Simulation summary

We ran r²SCAN on a (11-20)-oriented surface of molybdenum mononitride (MoN) (P6_3/mmc) (thickness t = 7.1 Å) and found that its surface energy is 2.58 J/m2.

We ran PET-MAD-S 1.6 (machine-learned potential) on a (11-20)-oriented surface of BiYO3 (P3m1) (thickness t = 3.8 Å) and found that its surface energy is 0.64 J/m2.